Calculated properties

formula & symmetry & case & theory & result \\
\hline
trigonal NiCuPt & P3m1 & - & AM05 & electronic density of states near the Fermi level (within about 0.2 eV) 1.271 states/eV per atom; electron spin polarization in an energy window around E$_F$ -44.45 %; maximum atom-resolved spin moment 0.662 μB \\
orthorhombic Pd$_2$Co & Immm & under biaxial strain of +2.25% in the (001) plane, other dimensions fixed & PBEsol & magnetic moment 0.89 μB/atom \\
YTiMoIr2 & I-4m2 & - & r2SCAN & E$_f$ -0.67 eV atom⁻¹ \\
tetragonal Ni$_6$FeGe & P4/mmm & [001] axis strained uniaxially by +1.6% & v2-sregTM & magnetic moment 0.72 μB/atom \\
trigonal Bi$_2$ThLi$_2$ & P-3m1 & pressurized to 3 GPa & PBEsol & effective mass of electrons 0.28 m_0 \\
tetragonal CuFr$_2$Cl$_5$ & P4/mmm & -1.5% (001) biaxial strain & r2SCAN & lattice parameter a 7.191 angstrom; lattice constant c 5.217 angstrom; density ρ 4.227 g/cm3; mean nearest-neighbor separation 2.648 angstrom; min. Cl–1NN distance 2.277 angstrom; first-shell Cl bond distance (max.) 2.609 angstrom \\
tetragonal MnAu$_2$GeSe$_4$ & I-42m & - & HSE06 & magnetic moment 0.62 μB/atom \\
orthorhombic Al$_6$Ag$_2$NiMo & Amm2 & -3% uniaxial deformation along [100], cell otherwise fixed & MS-PBEl & electronic density of states near the Fermi level (within about 0.2 eV) 0.308 states/eV per atom \\